{"formula": "lanthanum monoxide(110)", "sg": "Fm-3m, no. 225", "case": "t_film = 10.8 Å", "xc": "PBEsol", "density of states within about 0.2 eV of the Fermi level [states/eV per atom]": 0.587}
{"formula": "PtNiSi2(100)", "sg": "Pmn21, no. 31", "case": "t_film = 3.5 Å", "xc": "PBE", "density of states within about 0.2 eV of the Fermi level [states/eV per atom]": 0.620}
{"formula": "C40 tantalum disilicide(0001)", "sg": "P6222, no. 180", "case": "t_film = 8.7 Å", "xc": "PBE", "density of states within about 0.2 eV of the Fermi level [states/eV per atom]": 0.755}
{"formula": "LiMg2Ga", "sg": "Fm-3m, no. 225", "xc": "r2SCAN", "density of states within about 0.2 eV of the Fermi level [states/eV per atom]": 0.200, "mean Fermi velocity [10⁵ m/s]": 6.592}
{"formula": "GeSSe", "sg": "P2/m", "case": "sheet, 3 layers", "xc": "PBE+D3(BJ)", "remark": "doubtful", "density of states within about 0.2 eV of the Fermi level [states/eV per atom]": 0.126}
{"formula": "HfTa2Si6(001)", "sg": "C222, no. 21", "case": "t_film = 13.3 Å", "xc": "r2SCAN", "density of states within about 0.2 eV of the Fermi level [states/eV per atom]": 0.449}
{"formula": "Ti2SiGe(010)", "sg": "Cmmm, no. 65", "case": "t_film = 4.3 Å", "xc": "PBEsol", "density of states within about 0.2 eV of the Fermi level [states/eV per atom]": 0.522}
{"formula": "indium", "case": "film with its surfaces parallel to the (111) planes, approx. thickness 9 Å, Ta instead of the outermost In", "xc": "PBE", "density of states within about 0.2 eV of the Fermi level [states/eV per atom]": 1.290}
{"formula": "nickel monoaluminide", "case": "film with its surfaces parallel to the (110) planes, approx. thickness 8 Å, Ti instead of the outermost Al", "xc": "revPBE", "density of states within about 0.2 eV of the Fermi level [states/eV per atom]": 0.588}
{"formula": "Ta2WMo2", "sg": "C2/m, no. 12", "xc": "PBEsol", "density of states within about 0.2 eV of the Fermi level [states/eV per atom]": 0.524}
{"formula": "Ru2NiAl3(010)", "sg": "Cmmm, no. 65", "case": "t_film = 6.2 Å", "xc": "PBEsol", "density of states within about 0.2 eV of the Fermi level [states/eV per atom]": 0.575}
{"formula": "niobium diarsenide(110)", "sg": "I4/mmm, no. 139", "case": "t_film = 12.0 Å", "xc": "PBEsol", "density of states within about 0.2 eV of the Fermi level [states/eV per atom]": 0.503}
{"formula": "Nb", "sg": "Im-3m", "xc": "PBE", "density of states within about 0.2 eV of the Fermi level [states/eV per atom]": 1.472, "mean Fermi velocity [10⁵ m/s]": 5.771}
{"formula": "1T-nickel ditelluride(10-10)", "case": "t_film = 6.7 Å", "xc": "r2SCAN+rVV10", "remark": "doubtful", "density of states within about 0.2 eV of the Fermi level [states/eV per atom]": 0.402}
{"formula": "MnGa", "case": "(110) film, about 9 Å thick ({100} on the underlying cubic axes), with Pt for the outermost Ga", "xc": "LDA", "density of states within about 0.2 eV of the Fermi level [states/eV per atom]": 0.721, "spin polarisation near the Fermi level [%]": -24.38, "largest spin moment on one atom [μB]": 3.416}
{"formula": "NbNi3", "sg": "Pmmn", "case": "(100) surface, 6.3 Å film", "xc": "r2SCAN+rVV10", "density of states within about 0.2 eV of the Fermi level [states/eV per atom]": 0.457}
{"formula": "TiFe", "case": "(110) film, about 12 Å thick, with Zn for the outermost Fe", "xc": "AM05", "density of states within about 0.2 eV of the Fermi level [states/eV per atom]": 0.793}
{"formula": "SrSnP(100)", "sg": "P4/nmm, no. 129", "case": "t_film = 10.8 Å", "xc": "revPBE", "density of states within about 0.2 eV of the Fermi level [states/eV per atom]": 0.354}
{"formula": "WMoSi4(110)", "sg": "Cmme, no. 67", "case": "t_film = 5.9 Å", "xc": "rSCAN", "density of states within about 0.2 eV of the Fermi level [states/eV per atom]": 0.406}
{"formula": "sulphur(001)", "sg": "Cmmm, no. 65", "case": "t_film = 10.3 Å", "xc": "PBE", "density of states within about 0.2 eV of the Fermi level [states/eV per atom]": 0.520}
{"formula": "AuCu2Sn", "sg": "Cmcm", "case": "(110) surface, 10.0 Å film", "xc": "PBEsol", "remark": "doubtful", "density of states within about 0.2 eV of the Fermi level [states/eV per atom]": 0.371}
{"formula": "InGa2AsSb2", "sg": "P3m1, no. 156", "xc": "r2SCAN", "density of states within about 0.2 eV of the Fermi level [states/eV per atom]": 0.059}
{"formula": "diiron silicide", "sg": "P-3m1, no. 164", "xc": "LDA", "density of states within about 0.2 eV of the Fermi level [states/eV per atom]": 0.697, "spin polarisation near the Fermi level [%]": 28.58, "largest spin moment on one atom [μB]": 2.556}
{"formula": "TaCu", "sg": "R-3m", "case": "(11-20) surface, 7.0 Å film", "xc": "WC", "density of states within about 0.2 eV of the Fermi level [states/eV per atom]": 0.802}